orthorhombic Co1 Ge1 Hf1 [Pnma], biaxial ε∥ = +3%, (010) plane / r2SCAN / volume: 15.4 Å^3/atom
monoclinic Ni1 Pd2 Si8 Ti5 [Pm], biaxial ε∥ = +1%, (001) plane / PET-OMat-S (machine-learned potential) / volume: 14.7 Å^3/atom
iodide of Millon's base (Hg2NI) / PET-MAD-S 1.6 (machine-learned potential) / elastic constant C44: 7.52 GPa / Poisson's ratio (Hill): 0.397 / polycrystalline P-wave velocity: 2.970 km/s / polycrystalline transverse sound velocity: 1.226 km/s / Debye temperature from elastic constants: 135.3 K
ScNbO4 [Cmmm], +0.8% uniaxial strain along [100] / HLE16 / one-third of the trace of the high-frequency dielectric tensor: 5.704 / direction-averaged n(0): 2.388
trigonal Mo4 S7 Te1 [P3m1] / r²SCAN+D3(BJ) / volume: 18.7 Å^3/atom
tetragonal La2 Mg1 [I4/mmm], under 3 GPa pressure / BEEF-vdW / volume: 30.7 Å^3/atom
monoclinic Cd5 Hg1 S3 Se2 Te1 [Cm], -2.4% (001) biaxial strain, out-of-plane dimension fixed / GW (G₀W₀@r²SCAN) / calculated smallest direct gap: 1.179 eV
orthorhombic B4 Mg1 [Pnma] / M06-HF / calculated energy band gap: 4.06 eV
monoclinic Cs1 I6 Ta1 [C2/m] / PBEsol / CBM effective mass: 0.89 m0
monoclinic C8H10P2 [P21/c] / HISS (remark: doubtful) / mh* (harmonic average over directions): 3.119 m0
hexagonal Pt1 Si1 [P63/mmc] / r2SCAN / mass density: 11.70 g/cm3 / mean NN distance: 2.521 Å / unit-cell parameter a: 3.717 Å / unit-cell parameter c: 5.294 Å / ⟨dNN⟩ (Si site, 6-fold coordination): 2.521 Å; vs lab value: Pt1 Si1 (MnP type, Pnma): density = 12.394 g/cm³ (X-ray density)
trigonal Br6 Ca6 O2 S1 [P-31m] / rVV10 (remark: without LO-TO splitting) / maximum zone-center phonon frequency (no LO-TO splitting): 324 cm⁻¹